crystal  theory  remark  lg(k_fwd/s⁻¹) at 200 °C  lg(k_fwd/s⁻¹) at 300 °C  lg(k_fwd/s⁻¹) at 400 °C  log10 of the reverse reaction rate per site in s⁻¹ at unit coverages and 300 °C
elementary step AlCl₂* + * → AlCl* + Cl* on Ir(111)  harmonic transition-state theory on rev-vdW-DF2  this method missed its lab check on barriers  9.0  9.7  10.2  10.1